Simulation summary

HSE06 run on Cd2Hg2ZnS5 (space group R3m), +1.5% biaxial strain in the (0001) plane (remark: without LO-TO splitting) finished: highest zone-center phonon frequency = 317 cm-1
PBEsol run on Ga2Ge2O7 (space group C2/m) (remark: without LO-TO splitting) finished: highest zone-center phonon frequency = 1044 cm-1